Computed values

When Th diffusion along the coincidence interface of Ir(111) with N-terminated wurtzite AlN(000-1) (matched at 4:3 surface cells, rotated by 30°, AlN strained by 1% and 1%) is calculated with RPBE (remark: the same calculation in r2SCAN missed its lab check; an idealized interface), the substitutional Th energy relative to the most stable Th site there is 0.48 eV, the substitutional thorium–iridium vacancy pair energy relative to the most stable thorium state there is 0.00 eV and the ΔE of the Th interstitial or interstitialcy vs. the most stable Th configuration there is 1.08 eV.